Calculated properties

compound; system; functional; remark; result
3-hexyne adsorbed on TiN(111), with a full layer of O in the places of the next N, and H on one O in three; coverage 0.62 × 10¹⁴ cm⁻², molecular state; r2SCAN+rVV10; an idealized termination; "Bader net charge on the adsorbed molecule or its fragments 0.05 e; adsorbate-induced work function change -0.05 eV"
a-Al2O3 (7.2 OH/nm²); "Cl atom (bonded to Si; Cl-Si 2.08 Å) of intact adsorbed SiMeCl3, areal coverage of 0.90 per square nanometer"; PBEsol ΔSCF on r2SCAN+rVV10 geometries; "not checked against measurements; one small patch, and a learned potential made the glass; the surface is metastable, as it has a lower form; at best metastable, as a reacted form is lower; a bond of the surface opens"; core-level Cl 2p3/2 binding-energy shift (relative to Cl bonded to Si in gaseous SiMeCl3) -1.80 eV
unsupported (001) nanosheet comprising 6 cationic layers of orthorhombic Pca21-HfO2; polar c axis, NH2⁻ groups added to the positive face and H⁺ ions to the negative face, 1 of each per 26 Å² surface cell; r2SCAN on r2SCAN+rVV10 geometries; "not checked against measurements; sensitive to the arrangement of H"; vacuum level difference between the polar faces (positive minus negative) -1.30 eV
Hf0.5Zr0.5O2/SiO2 on Si(001); "O atom (bonded to 1 Si at 1.57 Å and 1 Zr at 2.01 Å with an angle of 125°; 0.2 Å into the amorphous Hf0.5Zr0.5O2 from the SiO2/Hf0.5Zr0.5O2 interface nearest the channel's upper face) in a stack"; r2SCAN ΔSCF on HSE06 geometries; "atoms' shifts narrowly missed their lab check; one small model of the interface; includes this model's interface dipole"; O 1s core-level shift (CLS) from the average BE inside the amorphous SiO2 covering the channel's upper face -1.68 eV